First-principles data

crystal, symmetry, case, functional, result
InBSb2, No. 156, "biaxially strained by +1.6% in the (11-20) plane, cell otherwise fixed", GGA-PBEsol, mean distance to the nearest neighbour 2.450 Å; shortest distance from In to its first shell of neighbours 2.747 Å; longest distance from In to its first shell of neighbours 2.849 Å
MoTiTe4, No. 123, "biaxially strained by +1.5% in the (001) plane, cell otherwise fixed", GGA-PBEsol, mean distance to the nearest neighbour 2.915 Å; shortest distance from Ti to its first shell of neighbours 2.942 Å; longest distance from Ti to its first shell of neighbours 2.942 Å
Mg2CdZnO4, No. 6, "biaxially strained by +2% in the (001) plane, cell otherwise fixed", GGA-PBEsol, mean distance to the nearest neighbour 2.017 Å; shortest distance from Mg to its first shell of neighbours 1.955 Å; longest distance from Mg to its first shell of neighbours 2.041 Å
cubic perovskite barium ruthenium trioxide, -, +2.25% shear deformation between [110] and [001], GGA-PBEsol, mean distance to the nearest neighbour 2.151 Å; shortest distance from Ru to its first shell of neighbours 1.990 Å; longest distance from Ru to its first shell of neighbours 1.991 Å
α-manganese monotelluride, -, "-4.5% uniaxial deformation along [0001], cell otherwise fixed", GGA-PBE, mean distance to the nearest neighbour 2.823 Å; shortest distance from Mn to its first shell of neighbours 2.823 Å; longest distance from Mn to its first shell of neighbours 3.078 Å
AuZr2, No. 139, lattice fixed to that of CuZr2, r²SCAN, mean distance to the nearest neighbour 2.898 Å; mean distance from the Au site to its 12 nearest neighbours 3.004 Å
CdMgSn2O6, No. 146, "biaxially strained by +2.4% in the (11-20) plane, cell otherwise fixed", GGA-PBE, mean distance to the nearest neighbour 2.112 Å; shortest distance from O to its first shell of neighbours 2.081 Å; longest distance from O to its first shell of neighbours 2.340 Å
Pd8Pb3Si, No. 187, lattice fixed to that of Pd8Ge3Si, r²SCAN, mean distance to the nearest neighbour 2.517 Å; mean distance from the Pb site to its first shell of neighbours 2.729 Å
B4N3P, No. 166, +3% shear deformation between [1-100] and [11-20], r2SCAN+D3(BJ), mean distance to the nearest neighbour 1.502 Å; shortest distance from B to its first shell of neighbours 1.443 Å; longest distance from B to its first shell of neighbours 1.500 Å
CuSbS2 (copper antimony disulphide), No. 166, lattice fixed to that of CuSbSe2, GGA-PBEsol, mean distance to the nearest neighbour 2.697 Å; mean distance from the S site to its 6 nearest neighbours 2.744 Å
ScAlO3 (scandium orthoaluminate), No. 155, "biaxially strained by +1.5% in the (10-10) plane, cell otherwise fixed", GGA-PBE, mean distance to the nearest neighbour 1.983 Å; shortest distance from Sc to its first shell of neighbours 2.039 Å; longest distance from Sc to its first shell of neighbours 2.249 Å
Sr2ZnWO6 (strontium zinc tungstate), No. 14, "biaxially strained by +1.5% in the (001) plane, cell otherwise fixed", GGA-PBE, mean distance to the nearest neighbour 2.088 Å; shortest distance from W to its first shell of neighbours 1.943 Å; longest distance from W to its first shell of neighbours 1.948 Å
MgZnSiO4, No. 24, "+1.5% uniaxial deformation along [010], cell otherwise fixed", GGA-PBEsol, mean distance to the nearest neighbour 1.743 Å; shortest distance from Si to its first shell of neighbours 1.647 Å; longest distance from Si to its first shell of neighbours 1.654 Å
GeSi3, Pmn21, "+3% biaxial strain in the (010) plane, other dimensions held", GGA-PBEsol, mean distance to the nearest neighbour 2.396 Å; shortest distance from Ge to its first shell of neighbours 2.432 Å; longest distance from Ge to its first shell of neighbours 2.451 Å
MnOF, No. 62, "biaxially strained by -1.5% in the (100) plane, cell otherwise fixed", rev-vdW-DF2, mean distance to the nearest neighbour 1.894 Å; shortest distance from Mn to its first shell of neighbours 1.893 Å; longest distance from Mn to its first shell of neighbours 2.076 Å
BaCaTi2O6, P4/mmm, on the lattice of BaSrTi2O6, GGA-PBEsol, mean distance to the nearest neighbour 2.109 Å; mean distance from the Ca site to its 12 nearest neighbours 2.732 Å